First-principles data

When a Si atom (in a molecule with no bond to the surface; bonded to 3 O and C) of intact adsorbed SiPh(OMe)3 on β-Si3N4(0001) with 6.0 NH2 and 6.0 NH per nm² (coverage 0.67 per nm²) is calculated with PBEsol ΔSCF on r2SCAN+rVV10 geometries (remark: its lab check passed, but had no case like this), the Si 2p3/2 core ionization energy (relative to the vacuum level of the surface with no adsorbate, calibrated using one experimental peak) is 106.45 eV and the Si 2p3/2 binding energy shift relative to the substrate peak is 1.90 eV.